Computed values

InGaSb<sub>2</sub> [Cm, #8], P1-type ordering by DFT (PBEsol) -> E<sub>f</sub> -0.08 eV/atom
In<sub>3</sub>Ga<sub>3</sub>P<sub>2</sub>As<sub>4</sub> [Cm, #8] by PET-OMat-S (machine-learned potential) -> E<sub>f</sub> -0.26 eV/atom
HfZrVN<sub>3</sub> [Imm2, #44] by MACE-MPA-0 (machine-learned potential) -> E<sub>f</sub> -1.36 eV/atom
CdPb<sub>2</sub>Te<sub>3</sub> [C2, #5] by AM05 (remark: doubtful: it includes the strain energy of another functional's geometry) -> E<sub>f</sub> -0.33 eV/atom
La2RuScO6 [I4/m] by MACE-MPA-0 (machine-learned potential) -> E<sub>f</sub> -2.94 eV/atom
NaCsGeF6 [F-43m] by DFT (PBEsol) -> E<sub>f</sub> -2.73 eV/atom
Na<sub>2</sub>TaNbO<sub>6</sub> [P4/mmm, #123] by SevenNet-0 (machine-learned potential) -> E<sub>f</sub> -2.55 eV/atom
Mo3ReS8 [P-6m2] by DFT (PBE) (remark: doubtful: it includes the strain energy of another functional's geometry) -> E<sub>f</sub> -0.71 eV/atom
LaTaO4 [P-4m2] by DFT (PBEsol) -> E<sub>f</sub> -3.02 eV/atom
Ge<sub>2</sub>Sc<sub>2</sub>Te<sub>5</sub> [Cm, #8] by DFT (PBE) -> E<sub>f</sub> -0.68 eV/atom
FeCoB<sub>2</sub> [I-4m2, #119] by MACE-MPA-0 (machine-learned potential) -> E<sub>f</sub> -0.36 eV/atom
Al2AsSb [R3m] by PW91 (remark: doubtful: it includes the strain energy of another functional's geometry) -> E<sub>f</sub> -0.32 eV/atom
Zn<sub>6</sub>Se<sub>5</sub>Te [P3m1, #156] by PET-OMat-S (machine-learned potential) -> E<sub>f</sub> -0.66 eV/atom
PtCu2 [P-3m1] by SevenNet-l3i5 (machine-learned potential) -> E<sub>f</sub> -0.10 eV/atom
IrNiSi [F-43m] by SCAN (remark: doubtful: it includes the strain energy of another functional's geometry) -> E<sub>f</sub> 0.01 eV/atom
Cs<sub>2</sub>Zn<sub>3</sub>ZrF<sub>12</sub> [R-3m, #166] by DFT (PBE) -> E<sub>f</sub> -2.85 eV/atom